First-principles data

Task: estimate the PBEsol ΔSCF on r²SCAN+rVV10 geometries result for a C atom (bonded to 3 H and C; one of 2 alike) of intact adsorbed HNEt2 on bare Rh(111) (coverage 1.01 per nm²) (remark: its lab check passed, but had no case like this).
Answer: BE(C 1s) relative to the Fermi edge with single-line experimental calibration 284.54 eV

Task: estimate the PBEsol ΔSCF on r²SCAN+rVV10 geometries result for a C atom (bonded to 2 H and 2 C) of intact adsorbed EtCOOH on adsorbate-free Ge(100) with buckled Ge-Ge dimers in a p(2×2) arrangement (coverage 0.78 per nm²) (remark: less sure, as electrons probably drifted into a level that the hole pulls down).
Answer: C 1s binding energy (referenced to the vacuum level of the adsorbate-free surface, calibrated to one measured line) 290.84 eV

Q: What does PBE0-D3(BJ)/SMD//B3LYP-D4 give for the aqueous cleavage of the Si-N bond of Si(CH3)3-NHSiH3 (a cluster model of SiCN) by H3PO4 with H3O⁺ (3 further explicit waters, etchant at 1 mol/L, its parts already together, direct path with no adduct) (remark: this method missed its lab check)?
A: The free energy of the pre-reaction complex with respect to the isolated reactants at 25 °C is -13.1 kJ/mol, the Gibbs free energy of the transition state (Si–O formation, Si–N cleavage and H transfer) relative to the separated reactants at 25 °C is 23.8 kJ/mol and the Gibbs free energy of the product complex relative to the separated reactants at 25 °C is -62.3 kJ/mol.

Task: estimate the r²SCAN+rVV10 result for Pca2₁ HfO₂ with 6.25% Ba on cation sites, compensated by vacancies on 3.12% of O sites ((111) film at +2% biaxial strain, one quasi-random Hf30Ba2O62 cell, uniform polarization reversal with oxygen crossing the cation planes, through Pbcm) (remark: not checked against measurements).
Answer: ferroelectric switching barrier 148.0 meV per formula unit, total energy change on polarization reversal with the dopant configuration frozen 4.9 meV per formula unit, spontaneous polarization Ps (half the switched charge along c) 70.5 μC/cm² and OOP spontaneous polarization 39.6 μC/cm²

Task: estimate the HSE06 on r²SCAN geometries result for a Zn atom (bonded to 4 O; 3.20 Å from the defect) at an O vacancy with one H 2.2 Å away (charge -1; as H on metal; the missing O was bonded to 2 Ga and 2 Zn; the metals nearest to the vacant site are Ga at 1.4 Å, Ga at 1.6 Å, Zn at 2.1 Å, Zn at 2.6 Å and Zn at 2.7 Å) in amorphous GaZnO_x (Ga/Zn = 1/1) (remark: such values missed their lab check; a learned potential made the glass; metals trap two of the electrons).
Answer: ⁶⁷Zn C_Q -13.1 MHz

Task: estimate the rev-vdW-DF2 result for a single Au adatom on 1L-WS₂ (remark: the same calculation in r2SCAN+rVV10 missed its lab check on barriers).
Answer: ΔE_hop, easy direction 0.060 eV

Task: estimate the rev-vdW-DF2 result for the reaction Ir(CH₂CHCH₂)(CO)₃* + O* → Ir(CH₂CCH₂)(CO)₃* + OH* on Ir(111) precovered with 7.4 O per nm² (1.61 nm² cell) (remark: this method missed its lab check on clean surfaces' barriers; a ligand is bound by another atom than usual; an adsorbed state may be short-lived; the barrier may be far too high, as the path may not begin at the reactant's lowest pose).
Answer: E_act vs. separately adsorbed reactants 1.59 eV

Task: estimate the r²SCAN on HSE06 geometries result for the O(C)–Ge(C) pair in cubic diamond (C) (charge -1, spin 1/2, about C1 symmetry).
Answer: integrated spin density summed over all C sites 0.91 electrons, integrated spin density summed over all Ge sites 0.00 electrons and integrated spin density summed over all O sites 0.09 electrons

Task: estimate the rev-vdW-DF2 result for the band of the O-H stretch of weakly hydrogen-bonded OH bonded to Si (one mode per cell) at the reacting site after the step Y-O-H* + HfCl4 → Y-O-HfCl3* + HCl (earlier: YCp3 binds at O-H and loses Cp as CpH, then H2O replaces the grafted group's Cp with OH, releasing CpH (twice)) on α-cristobalite SiO₂(101) surface with 4.9 single silanol groups per nm² (1.6 nm² cell) (remark: not checked against measurements; one OH had gained or lost an atom beforehand, which the equation doesn't show; the product may have lower forms).
Answer: IR intensity per cell with the field normal to the surface 130 km/mol

Task: estimate the ωB97M-V/SMD//B3LYP-D4 result for the aqueous cleavage of the Si-O bond of Si-OH at a bridgehead of the cage Si(OSiH2O)3SiH (a cluster model of SiO2) by OH⁻ (3 further explicit waters, etchant at 1 mol/L, associative path) (remark: this method missed its lab check).
Answer: gas-phase electronic energy component of the Gibbs free energy of activation at 25 °C 57.8 kJ/mol, solvation part of ΔG_act (continuum model, T = 25 °C) 14.2 kJ/mol, ZPE contribution to ΔG‡ at 25 °C -7.3 kJ/mol, ΔH_therm contribution to ΔG‡(25 °C) -3.6 kJ/mol and contribution of the entropy of activation to ΔG‡ at 25 °C (−TΔS‡) 8.5 kJ/mol

Task: estimate the HSE06 ΔSCF result for an O atom (bonded to 3 Zn at 1.98 to 2.01 Å and 1 In at 2.22 Å; 3.4 Å from the defect's centre; 3.3 Å into the amorphous InGaZn4O7 from the interface) at an O vacancy with added N (charge -1; 0.9 Å into the amorphous InGaZn4O7 from the interface) in a stack of amorphous HfO₂ on an amorphous InGaZn₄O₇ substrate (remark: atoms' shifts narrowly missed their lab check; one small model of the interface).
Answer: defect-induced shift in the O 1s binding energy of the same atom -0.03 eV

Q: What does r²SCAN + harmonic transition-state theory give for a Si DB backed by three Si atoms near the Si(001)/HfO₂ interface (0.7 Å into the Si from interface 2, the lower (001) face of Si against HfO2, total charge 0, reaction: Si-H + NH3 → Si-NH2 + H2) (remark: one path at one site in one model; an end point may not be fully relaxed; more than one step, with one saddle converged; the products have a lower arrangement; only H's modes are counted; no tunnelling; not checked against measurements)?
A: The H/D KIE for the reverse step at 125 °C is 0.9 and the H/D KIE for the reverse step at 400 °C is 1.2.

Task: estimate the ωB97X-D3(BJ) result for the homogeneous gas-phase protolytic reaction between SiH₂I₂ and (CH₃)₃CNH₂ producing SiHI₂NHC(CH₃)₃ and H₂.
Answer: reacting Si-H bond length in reactant 1 1.48 angstrom, first-reactant Mayer bond order for the Si–H bond that undergoes reaction 0.94, Hirshfeld partial charge on the Si atom of the first reactant 0.24 e, separation between the H and N atoms of the second reactant's reacting bond 1.02 angstrom and Mayer bond index for the H-N bond that reacts in the second reactant 0.99

Q: What does r²SCAN+rVV10 give for a bilayer of H-MoSTe (S-Mo-Te from the bottom) in AbA BcB stacking (sites lettered from the bottom, anions in capitals) (remark: rough, as the gap is nearly or fully closed)?
A: The distance from the top atomic plane of the lower layer to the bottom atomic plane of the upper layer is 3.269 angstrom, the interlayer shear mode (SM) frequency for rigid layers is 18.3 cm-1 and the interlayer breathing frequency ωLB in the rigid-layer model is 29.2 cm-1.

Task: estimate the ωB97M-V/SMD//B3LYP-D4 result for the wet-etch step in which aqueous HF₂⁻ breaks the Si-O bond of the SiO₂ cluster model Si(OSiH₃)F₂-OSiH₃ (2 further explicit waters, etchant at 1 mol/L, associative path) (remark: this method missed its lab check).
Answer: G(TS4) − G(separated reactants) for Si-O cleavage at 25 °C 1.9 kJ/mol and Gibbs free energy of the product complex relative to the separated reactants at 25 °C -12.7 kJ/mol

Q: What does LAK on r²SCAN geometries give for a Zn atom (neighbours O at 1.93, 2.02 and 2.02 Å; H at 1.67 Å; nearest metal Zn at 2.70 Å; 1.67 Å from the defect) at an O vacancy holding one H (charge 0; as H on metal; the missing O was bonded to 2 In and 1 Zn; nearest metals Zn at 2.0 Å, In at 2.1 Å, In at 2.6 Å, Zn at 2.8 Å and Zn at 3.0 Å) in amorphous InZnO_x (In/Zn = 1/5) (remark: not checked against measurements; a learned potential made the glass; it may ionize in a larger cell; the isotropic part lacks core polarization; this form is never the stable one in HSE06)?
A: The Fermi contact term a_iso for ⁶⁷Zn is 91.0 MHz, the smallest-magnitude principal value of the ⁶⁷Zn hyperfine tensor is 86.0 MHz, the principal value of A(⁶⁷Zn) with the second-largest magnitude is 87.0 MHz and the principal ⁶⁷Zn hyperfine coupling constant of largest magnitude is 100 MHz.